* WP4 (C2/c, no. 15): GGA-PBEsol mean distance from the W site to its 6 nearest neighbours 2.419 Å
* HfWSe4 (C2/m, no. 12): r2SCAN+rVV10 mean distance from the W site to its 6 nearest neighbours 2.570 Å